Simulation summary

| Crystal | Space group | Case | Method | Remark | Result |
|---|---|---|---|---|---|
| SrAs$_{2}$O$_{6}$ | P$\bar{3}$1m | - | r2SCAN meta-GGA | - | high-frequency dielectric constant 3.26; ionic dielectric constant 6.34; real part of the refractive index 1.81; birefringence Δn 0.155; sub-bandgap reflectance 0.083; electronic polarizability volume 11.5 Å³ per formula unit |
| MgSi(BO3)2 | R-3 | at 300 K | r2SCAN meta-GGA | - | frequency at which the normalised accumulated lattice thermal conductivity for 100 nm crystallites reaches 50% 188 1/cm; frequency at which the normalised accumulated lattice thermal conductivity for 100 nm crystallites reaches 90% 385 1/cm |
| scandium sesquitelluride (Sc$_{2}$Te$_{3}$) | R$\bar{3}$ | - | r2SCAN with spin–orbit coupling | The undoped crystal's own electrons and holes change the coefficient by 10 μV/K or more up to 10¹⁸ per cm³ at 300 K, up to 10¹⁹ at 600 K and up to 10²⁰ at 900 K, and the second set's often at heavier doping and lower temperature too. Those values hang on the gap, and on giving electrons and holes the same relaxation time. r2SCAN usually makes a gap too narrow. HSE06 gives these bands a gap of 0.56 eV | thermoelectric power of the undoped crystal at 300 K 188 uV/K; thermoelectric power of the undoped crystal at 600 K 118 uV/K; thermoelectric power of the undoped crystal at 900 K 101 uV/K |
| AgCuAl2Te4 | I-42m, No. 121 | - | HSE06 with spin–orbit coupling | - | a-axis Seebeck coefficient α$_{a}$ (undoped, T = 900 K) -406 uV/K; Seebeck tensor component S$_{cc}$ at 900 K without doping -299 uV/K |
| CuY$_{2}$Ge$_{4}$O$_{12}$ | P$\bar{1}$ | - | r2SCAN and HSE06 | - | static dielectric constant κ 8.3 |
| AuFe | P4/mmm | - | r2SCAN meta-GGA | - | root-mean-square displacement of Fe along one axis at 298 K 0.089 Å; root-mean-square displacement of Au along one axis at 298 K 0.082 Å |
| PdSc | Pm$\bar{3}$m | - | r2SCAN meta-GGA | - | scandium phonon band centre 188 1/cm; palladium phonon band centre 78 1/cm |
| BaTl2 | P63/mmc | - | r2SCAN meta-GGA | - | a-axis plasma energy 1.9 eV; ω$_{p}$ (E ∥ c) 1.3 eV |